Computed values

According to r2SCAN, GaSb (F-43m) with Bi replacing 3.12% of the Sb atoms (5.5×10²⁰ cm⁻³) (periodic array of neutral dopants, at the undoped r2SCAN+rVV10 lattice) has a mean linear lattice strain if the cell were freed of 0.103 % and a linear lattice strain per dopant density of 1.87 Å³.
At the r2SCAN level, BAs (F-43m) with 6.25% of the B atoms replaced by Cd (2.3×10²¹ cm⁻³) (periodic array of neutral dopants, at the undoped r2SCAN lattice) (remark: not checked against measurements) shows a mean linear lattice strain if the cell were freed of 1.677 %, a linear lattice strain per dopant density of 7.34 Å³ and a computed change in the band gap from the dopants' lattice strain alone of 0.053 eV.
At the r2SCAN level, R-3c α-Ga2O3 with 1.04% H_O (H concentration 6.5×10²⁰ cm⁻³) (periodic array of neutral dopants, at the undoped r2SCAN lattice) (remark: not checked against measurements) shows a mean linear lattice strain if the cell were freed of 0.140 %, a lattice strain along c if the cell were freed of 0.122 %, a lattice strain perpendicular to c if the cell were freed of 0.149 %, a linear lattice strain per dopant density of 2.16 Å³ and a computed change in the band gap from the dopants' lattice strain alone of -0.047 eV.
At the r2SCAN level, Pmc2₁ MgZnO2 with an Al-for-Zn substitution level of 3.12% (6.6×10²⁰ cm⁻³) (ordered alloy, periodic array of neutral dopants, at the undoped r2SCAN lattice) (remark: not checked against measurements) shows a mean linear lattice strain if the cell were freed of 0.013 %, a lattice strain along a if the cell were freed of 0.003 %, a lattice strain along b if the cell were freed of 0.002 %, a lattice strain along c if the cell were freed of 0.034 %, a linear lattice strain per dopant density of 0.20 Å³ and a computed change in the band gap from the dopants' lattice strain alone of -0.002 eV.
According to r2SCAN, Si3Ge (P-4m2) with Bi on 3.12% of the Ge sites (3.8×10²⁰ cm⁻³) (ordered alloy, periodic array of neutral dopants, at the undoped r2SCAN lattice) (remark: not checked against measurements; rough, as the carriers share unlike valleys) has a mean linear lattice strain if the cell were freed of 0.149 %, a lattice strain along c if the cell were freed of 0.242 %, a lattice strain perpendicular to c if the cell were freed of 0.103 %, a linear lattice strain per dopant density of 3.96 Å³ and a computed change in the band gap from the dopants' lattice strain alone of 0.003 eV.
According to r2SCAN+rVV10, Mo-site-doped 2H-MoTe2 (P63/mmc) with an atomic ratio Re/(Mo + Re) of 3.12% (4.1×10²⁰ cm⁻³) (bulk layered crystal, periodic array of neutral dopants, at the undoped r2SCAN+rVV10 lattice, site symmetry mm2) (remark: not checked against measurements; another form is close in energy, and other methods may prefer it) has a mean linear lattice strain if the cell were freed of 0.007 %, a lattice strain along c if the cell were freed of -0.058 %, a lattice strain perpendicular to c if the cell were freed of 0.040 %, a linear lattice strain per dopant density of 0.18 Å³ and a computed change in the band gap from the dopants' lattice strain alone of -0.004 eV.
At the r2SCAN level, Ti_Zn-doped Zn2SnO4 (P4122) at 12.5% site fraction, 3.1×10²¹ Ti/cm³ (periodic array of neutral dopants, site beside 6 O, at the undoped r2SCAN lattice) (remark: not checked against measurements) shows a mean linear lattice strain if the cell were freed of 0.652 %, a lattice strain along c if the cell were freed of 0.415 %, a lattice strain perpendicular to c if the cell were freed of 0.771 %, a linear lattice strain per dopant density of 2.11 Å³ and a computed change in the band gap from the dopants' lattice strain alone of -0.074 eV.
According to r2SCAN, MgZnO2 (Pmc2₁) with 12.5% Nb substitution for Zn (2.6×10²¹ cm⁻³) (ordered alloy, periodic array of neutral dopants, at the undoped r2SCAN lattice, site symmetry m) (remark: not checked against measurements; the host is distorted throughout the cell; another form is close in energy, and other methods may prefer it) has a mean linear lattice strain if the cell were freed of 1.096 %, a lattice strain along a if the cell were freed of -0.307 %, a lattice strain along b if the cell were freed of 0.220 %, a lattice strain along c if the cell were freed of 3.377 %, a linear lattice strain per dopant density of 4.14 Å³ and a computed change in the band gap from the dopants' lattice strain alone of -0.155 eV.
According to r2SCAN, CdSe:Ga (wurtzite, P6₃mc) with Ga replacing 2.78% of the Cd atoms (4.9×10²⁰ cm⁻³) (periodic array of neutral dopants, at the undoped r2SCAN+rVV10 lattice) (remark: not checked against measurements) has a mean linear lattice strain if the cell were freed of -0.025 %, a lattice strain along c if the cell were freed of 0.051 %, a lattice strain perpendicular to c if the cell were freed of -0.063 %, a linear lattice strain per dopant density of -0.51 Å³ and a computed change in the band gap from the dopants' lattice strain alone of -0.001 eV.
According to r2SCAN, CdS:Ga (wurtzite, P6₃mc) with Ga replacing 2.78% of the Cd atoms (5.5×10²⁰ cm⁻³) (periodic array of neutral dopants, at the undoped r2SCAN+rVV10 lattice) (remark: not checked against measurements) has a mean linear lattice strain if the cell were freed of -0.046 %, a lattice strain along c if the cell were freed of 0.066 %, a lattice strain perpendicular to c if the cell were freed of -0.102 %, a linear lattice strain per dopant density of -0.83 Å³ and a computed change in the band gap from the dopants' lattice strain alone of 0.000 eV.
At the r2SCAN level, Si-doped InN (P63mc, 6.25% of In sites substituted, 2.0×10²¹ cm⁻³) (periodic array of neutral dopants, at the undoped r2SCAN lattice) (remark: not checked against measurements) shows a mean linear lattice strain if the cell were freed of -0.853 %, a lattice strain along c if the cell were freed of -0.770 %, a lattice strain perpendicular to c if the cell were freed of -0.895 % and a linear lattice strain per dopant density of -4.26 Å³.
At the r2SCAN level, CdTe (F-43m) with N on 1.56% of the Te sites (2.3×10²⁰ cm⁻³) (periodic array of neutral dopants, at the undoped r2SCAN+rVV10 lattice) (remark: not checked against measurements) shows a mean linear lattice strain if the cell were freed of -0.402 %, a linear lattice strain per dopant density of -17.78 Å³ and a computed change in the band gap from the dopants' lattice strain alone of 0.039 eV.
According to r2SCAN, GaSb (F-43m) with Ca replacing 3.12% of the Ga atoms (5.5×10²⁰ cm⁻³) (periodic array of neutral dopants, at the undoped r2SCAN+rVV10 lattice, site symmetry 3m) (remark: another form is close in energy, and other methods may prefer it) has a mean linear lattice strain if the cell were freed of 0.132 % and a linear lattice strain per dopant density of 2.40 Å³.
At the r2SCAN level, rutile GeO2 (P42/mnm) with Sn on 4.17% of the Ge sites (1.5×10²¹ cm⁻³) (periodic array of neutral dopants, at the undoped r2SCAN lattice) (remark: not checked against measurements) shows a mean linear lattice strain if the cell were freed of 0.416 %, a lattice strain along c if the cell were freed of 0.505 %, a lattice strain perpendicular to c if the cell were freed of 0.371 %, a linear lattice strain per dopant density of 2.79 Å³ and a computed change in the band gap from the dopants' lattice strain alone of -0.177 eV.
According to r2SCAN, InAlP2 (P-4m2) with Si on 12.5% of the Al sites (1.4×10²¹ cm⁻³) (ordered alloy, periodic array of neutral dopants, at the undoped r2SCAN lattice) (remark: not checked against measurements; rough, as the carriers share unlike valleys) has a mean linear lattice strain if the cell were freed of -0.218 %, a lattice strain along c if the cell were freed of 0.237 %, a lattice strain perpendicular to c if the cell were freed of -0.445 %, a linear lattice strain per dopant density of -1.60 Å³ and a computed change in the band gap from the dopants' lattice strain alone of -0.035 eV.